Simulation summary

Crystal & System & Theory & Remark & Stretched Sc-N bond length in the TS geometry (bond breaking) [Å] & Nitrogen-hydrogen distance in the activated complex (bond being formed) [Å] & Modulus of the imaginary harmonic frequency of the transition structure on a rigid slab [cm⁻¹] & net Bader charge on the adsorbate in the activated complex [e] & ZPE correction to E_a,fwd [eV] \\
\hline
reaction Sc(Me-amd)3* + H* → Sc(Me-amd)2* + HMe-amd* on Al/Sc-terminated Al3Sc(111) & HMe-amd: N,N'-dimethylacetamidine, Me-amd: N,N'-dimethylacetamidinate & rev-vdW-DF2 & the saddle is only one stage's, and another may be higher; DFT didn't follow the whole path & 2.49 & 1.25 & 782 & -0.49 & -0.04 \\